DFT results

| Formula | Space group | System | measured | Functional | Static dielectric constant |
|---|---|---|---|---|---|
| wurtzite beryllium monoxide | P63mc, No. 186 | (10-10) in-plane biaxial strain of -2% | unstrained BeO (P63mc): static permittivity 6.5 (298 K) | DFT-LDA | 6.6 |